Calculated properties

Calculations on Ba3Fe2PbO9 in P-3m1, trigonal with HSE06 (remark: not the ground state) yield a ΔHf of -1.9 eV atom⁻¹.
With HSE06, we obtain for Ba3Hf2PbO9 in P-3m1, trigonal a ΔHf of -2.9 eV atom⁻¹.
Calculations on ZnC2N2S2 in C2/m, monoclinic with HSE06 (remark: doubtful: it includes the strain energy of another functional's geometry) yield a ΔHf of 0.1 eV atom⁻¹.
Calculations on Sn2SO2 in Cm, monoclinic with r2SCAN+rVV10 yield a ΔHf of -1.2 eV atom⁻¹.
With PBEsol, we obtain for Ti5HfCN5 in P3m1, trigonal a ΔHf of -1.7 eV atom⁻¹.
With r2SCAN, we obtain for YScZr in P3m1, trigonal a ΔHf of 0.1 eV atom⁻¹.
With rVV10, we obtain for LaTiO in P4/nmm, tetragonal a ΔHf of -1.9 eV atom⁻¹.
With SevenNet-l3i5 (machine-learned potential), we obtain for CaRhNiSn2 in I-4m2, tetragonal a ΔHf of -0.5 eV atom⁻¹.